compound  case  theory  remark  result
reaction cyclo[CH2CH2CHCHCH]* → CpH* + H* on Si/Ti-terminated C54-TiSi2(131) (axes a < b < c)  -  RPBE//rev-vdW-DF2  not checked against measurements  reaction energy (each species adsorbed separately) 0.25 eV
dissociation of adsorbed CHNH$_{2}$ into adsorbed NH$_{2}$ and CH on the Si-terminated NiSi$_{2}$(111) surface  -  RPBE//rev-vdW-DF2  not checked against measurements  reaction energy (each species adsorbed separately) -0.37 eV
reaction CHCHCCHCHO* + O* → CCHCCHCHO* + OH* on the Ru(0001) surface  -  rev-vdW-DF2  not checked against measurements  reaction energy (each species adsorbed separately) 0.49 eV
P-doped amorphous SiO2 (PSG) with eight Si atoms for every P atom (simulation cell Si$_{32}$P$_{4}$O$_{74}$)  reaction P-O + H2 → P-H + H-O of one molecule with one P-O bond, at one 1.55 Å bond chosen for a low-energy saddle point, where the P under attack has 4 O neighbours and the leaving O has 1 P and 1 Si, its other bond lying at 147° to this one  rev-vdW-DF2 on r2SCAN+rVV10 geometries  the same calculation in r2SCAN+rVV10 missed its lab check on reaction energies; the glass is a bond-switching model  reaction energy (from the free gas and the empty glass, negative if favourable) 0.64 eV
fluorinated α-Al2O3(0001), with 15.3 F per nm²  ligand transfer F* + GeCl4 → Cl* + GeFCl3, which hands Cl to a top Al atom (originally bonded to 3 O and 3 F), 1.37 nm² cell  RPBE//r2SCAN+rVV10  not checked against measurements; a surface atom is also pulled from its site  reaction energy (from the separated reactants to the adsorbed products, before desorption) 2.22 eV
amorphous SiO$_{2}$ with 4.1 OH/nm²  reaction Ru(tmm)(CO)3 → Ru(tmm)(CO)2* + CO (Ru(tmm)(CO)3 = tricarbonyl(trimethylenemethane)ruthenium) at a full inhibitor layer of benzotriazole (bound by benzotriazole + OH* → C6H4N3* + H2O; 2.1 per nm²), less one molecule per cell,, cell footprint 1.45 nm²  r2SCAN+rVV10  not checked against measurements; one patch of a glass that a learned potential made; the reference layer relaxed to a lower form; the slab has a lower form  reaction energy (from the separated reactants to the adsorbed products) 0.89 eV; reaction energy (from the separated reactants to the separated products) 1.15 eV
amorphous SiOCN with 11% H (modelled as Si40O40N18C10H14)  reaction Si-N + H2O → Si-OH + H-N of one molecule with one Si-N bond, at one 1.72 Å bond picked as typical, with the attacked Si bonded to 2 O and 2 N, and the leaving N to 3 Si at angles of 122° and 127° to the bond  r2SCAN+rVV10  this method missed its lab check on reaction energies; the glass is a bond-switching model; the attacked bond doesn't fully break  reaction energy (from the free gas and the empty glass, negative if favourable) 1.00 eV
p-OSG (SiCOH) with 2 CH3 per 3 Si (cell composition Si$_{27}$C$_{18}$O$_{45}$H$_{54}$)  reaction Si-O + HBr → Si-Br + H-O of one molecule with one Si-O bond, representative scissile bond of 1.61 Å, attacked Si center 4-fold coordinated by O, departing O 2-fold by Si with a bond angle of 143°  r2SCAN+rVV10  this method missed its lab check on reaction energies; the glass is a bond-switching model  reaction energy (from the free gas and the empty glass, negative if favourable) 0.43 eV
reaction Rh(acac)(cod)* → Rh(acac)* + cod* on Rh(211)  acac: acetylacetonate, cod: 1,5-cyclooctadiene  optB88-vdW//rev-vdW-DF2  this method puts whole depositions too far uphill  reaction energy (each species adsorbed separately) -1.07 eV
dimer-reconstructed Si(100)-(2×1) surface with each dimer atom capped by one F  etch step (*Ge)SiF3 + F(g) → *Ge• + SiF4(g) (F• breaking the last Si-Ge back bond, from the Si side; once the site has reacted with 2 F2; Ge in place of three of the site's Si neighbours), simulation cell with a 1.18 nm² cross-section parallel to the surface  rev-vdW-DF2//r2SCAN+rVV10  not checked against measurements  reaction energy (from the separated reactants to the separated products) -4.60 eV; reaction energy (from the separated reactants to the adsorbed products, before desorption) -4.97 eV; desorption energy of the gaseous product 0.37 eV
SiClI$_{3}$_ad → SiI$_{3}$_ad + Cl_ad on PtSi (011) (Si-terminated, axes b < a < c)  -  RPBE//rev-vdW-DF2  not checked against measurements; a pose with a barely broken bond is lower  reaction energy (each species adsorbed separately) -1.56 eV
H loss from cyclo[CH(O)CHCHCHCH]* to the surface, giving cyclo[CCHCH(O)CHCH]* + H*, on W(110)  -  RPBE//rev-vdW-DF2  not checked against measurements  reaction energy (each species adsorbed separately) -0.17 eV
elementary step CH$_{3}$* + * → CH$_{2}$* + H* on Ni(111)  -  optB88-vdW//rev-vdW-DF2  not checked against measurements  reaction energy (each species adsorbed separately) 0.07 eV
the reaction AlF2* → AlF* + F* on Al/Ni-terminated NiAl(110)  -  rev-vdW-DF2  this method puts whole depositions too far uphill  reaction energy (each species adsorbed separately) 0.82 eV
reaction Mo(cyclo[CCHCHCHCH])CpCl2* → MoCpCl2* + cyclo[CCHCHCHCH]* on Mo(110)  -  rev-vdW-DF2  this method puts whole depositions too far uphill  reaction energy (each species adsorbed separately) 0.60 eV
step in which adsorbed MoCl$_{4}$ and adsorbed SiI$_{3}$ react to give adsorbed MoCl$_{3}$ and adsorbed SiClI$_{3}$ on Si-terminated tetragonal MoSi$_{2}$(112)  -  RPBE//rev-vdW-DF2  this method puts whole depositions too far uphill; an adsorbate has partly split  reaction energy (each species adsorbed separately) -1.72 eV
H$_{2}$O* + Cl* -> HCl* + OH* step on the Si-terminated Mo$_{3}$Si(110) slab  -  RPBE//rev-vdW-DF2  not checked against measurements  reaction energy (each species adsorbed separately) 0.47 eV
amorphous Ta2O5 with 4.7 OH per nm²  reaction O-H* + MoO2Br2 → O-MoOBr2(OH)*, 1.27 nm² cell  optB88-vdW//r2SCAN+rVV10  not checked against measurements; one patch of a glass that a learned potential made; other bonds change too; the slab has a lower form  reaction energy (from the separated reactants to the adsorbed products, with the surface annealed) -1.50 eV
reaction Ir(chd)* → Ir* + chd* on Ir(211)  chd: 1,3-cyclohexadiene  optB88-vdW//rev-vdW-DF2  this method puts whole depositions too far uphill  reaction energy (each species adsorbed separately) -0.10 eV
SiH$_{2}$Br* → SiH$_{2}$* + Br* on the Si-terminated TaSi$_{2}$(10$\bar{1}$2) surface  -  optB88-vdW//rev-vdW-DF2  not checked against measurements  reaction energy (each species adsorbed separately) -0.51 eV
loss of one F atom from adsorbed AlFI to the Al/Rh-terminated RhAl(110) surface, leaving AlI* and F*  -  RPBE//rev-vdW-DF2  this method puts whole depositions too far uphill; a pose with a barely broken bond is lower  reaction energy (each species adsorbed separately) 0.59 eV
the reaction chd* → cyclo[CH2CHCHCHCHCH]* + H* on Si-terminated Mo5Si3(110)  chd: 1,3-cyclohexadiene  optB88-vdW//rev-vdW-DF2  not checked against measurements  reaction energy (each species adsorbed separately) 0.16 eV
reaction Ni(CH3N(CH2)CH2CH(CH3)O)* → Ni* + CH3N(CH2)CH2CH(CH3)O* on Ni-terminated δ-Ni2Si(100) (axes b < a < c)  -  RPBE//rev-vdW-DF2  this method puts whole depositions too far uphill  reaction energy (each species adsorbed separately) -0.20 eV
amorphous HfO2 with 6.7 OH per nm²  reaction [C6H6N]* + HfCl4 → Cl* + [C6H6N]HfCl3 at a full inhibitor layer of aniline (bound by aniline + OH* → C6H6N* + H2O; 4.2 per nm²), 1.19 nm² cell  optB88-vdW//r2SCAN+rVV10  not checked against measurements; one patch of a glass that a learned potential made  reaction energy (from the separated reactants to the adsorbed products) -0.92 eV; reaction energy (from the separated reactants to the separated products) 0.13 eV